DFT results

Formula & Symmetry & System & Theory & Result \\
\hline
ordered Sc$_{0.5}$In$_{0.5}$N & R3m & - & TM & atomic volume 15.1 A^3/atom \\
B1 Pd2 & Pnnm & (100) in-plane biaxial strain of -3.6%, no out-of-plane cell relaxation & r2SCAN-L & N(E) within ~0.2 eV of E$_{F}$ 0.253 states/eV per atom; strain energy 43.12 meV/atom; average in-plane stress (tensile positive) -15.86 GPa \\
Ba2 Ca1 O6 W1 & C2/m & under uniaxial strain of +2% in the [001] direction & r2SCAN & largest Ba–ligand distance in the first coordination shell 3.305 angstrom; strain averaged over the two transverse directions -0.560 % \\
CsBrF2 & R-3m & - & PBEsol & atomic volume 30.7 A^3/atom \\